Simulation summary

| Formula | Case | Functional | Remark | Result |
|---|---|---|---|---|
| 4H-SiC(0001) with a monolayer of H (one on each outermost Si atom) | etch step (*C)3Si• + FNO(g) → (*C)3SiF + NO(g) (the dangling bond taking F from FNO), A$_{cell}$ = 0.98 nm² | HSE06-D3(BJ)//r2SCAN+rVV10 with a ωB97M-V cluster correction | not checked against measurements; on the hexagonally stacked one of this polytype's two terraces | ΔE (separated reactants → separated products) -4.18 eV; desorption energy of the gas-phase product 0.11 eV |
| reaction Hf(N(CH3)2)4* + H* → Hf(N(CH3)2)3* + HN(CH3)2* on Si-terminated HfSi(210) (axes b < c < a) | - | rev-vdW-DF2 | this method puts whole depositions too far uphill | ΔE$_r$ (each adsorbed species calculated separately) -0.87 eV |
| the reaction Ru(chd)(CO)* → Ru(CO)* + chd* on Al/Ru-terminated RuAl(110) | chd: 1,3-cyclohexadiene | RPBE//rev-vdW-DF2 | this method puts whole depositions too far uphill | ΔE$_r$ (each adsorbed species calculated separately) 0.82 eV |
| amorphous SiO2 with one OH group to six Si (modelled as Si36O75H6) | reaction Si-O + CH3OH → Si-OCH3 + H-O of one molecule with one Si-O bond, mean over 3 typical bonds | r2SCAN+rVV10 | this method missed its lab check on reaction energies; the glass is a bond-switching model; at some sites it includes a lasting rearrangement of the glass | reaction energy relative to the gas-phase molecule and the pristine glass (negative = exothermic) 0.61 eV |
| porous OSG low-k dielectric (SiCOH) with Si:CH3 = 3:2 (represented by Si$_{27}$C$_{18}$O$_{45}$H$_{54}$) | reaction Si-CH3 + H2S → Si-SH + CH4 of one molecule with one Si-CH3 bond, 3 typical bonds, averaged | r2SCAN+rVV10 | this method missed its lab check on reaction energies; the glass is a bond-switching model | E(reacted glass) + E(gas-phase by-product) − E(pristine glass) − E(gas-phase reactant) -0.64 eV |
| the reaction CH3OH* → CH3O* + H* on Rh(100) | - | RPBE//rev-vdW-DF2 | not checked against measurements | ΔE$_r$ (each adsorbed species calculated separately) -0.13 eV |
| α-cristobalite SiO$_2$(101) surface with 4.9 single silanols/nm² | etch step (*CH2)SiF(CH3)2 + HF(g) + NH3(g) → *CH3 + NH3(g) + SiF2(CH3)2(g) (HF breaking the last Si-C back bond, with NH3 as the proton's relay), A$_{cell}$ = 1.63 nm² | rev-vdW-DF2//r2SCAN+rVV10 | not checked against measurements | ΔE (separated reactants → separated products) -1.10 eV; reaction energy before product desorption (relative to isolated reactants) -2.13 eV; energy cost of releasing both volatile products from the surface into the gas phase 1.03 eV |
| the reaction Ir(hfac)(CO)2* → Ir(CO)2* + hfac* on Ir(100) | hfac: hexafluoroacetylacetonate | RPBE//rev-vdW-DF2 | this method puts whole depositions too far uphill | ΔE$_r$ (each adsorbed species calculated separately) -0.83 eV |